First-principles data

[TASK] O-deficient site (V_O) with added Cl close to the a-SiO2/a-InGaZnO4 interface, distance from interface 2 into the amorphous InGaZnO4: 1.2 Å (remark: one site in one model; one charge is only metastable; the glass itself may hold the carrier; the same calculation in HSE06 missed its lab check): trap energy ET − EV for the +1/0 transition, with respect to the a-InGaZnO4 valence band = 2.58 eV, trap energy ET − EV for the +1/-1 transition, with respect to the a-InGaZnO4 valence band = 2.72 eV, trap energy ET − EV for the 0/-1 transition, with respect to the a-InGaZnO4 valence band = 2.87 eV